| Crystal | Space group | Functional | Result |
|---|---|---|---|
| MgIn2Se4 | R-3m | DFT (r2SCAN) | electron density-of-states effective mass 0.15 m_e; electron effective mass in the lightest direction 0.14 m_e; maximum directional electron effective mass 0.19 m_e; splitting between the lowest and next conduction bands at the conduction band minimum 1.06 eV; hole DOS mass 8.11 m_e; smallest principal effective mass of holes 1.69 m_e |
| SrAl2I8 | P2/c | r²SCAN+rVV10 | crystal density 4.13 g/cm3; cohesive energy (E_coh) 3.00 eV per atom |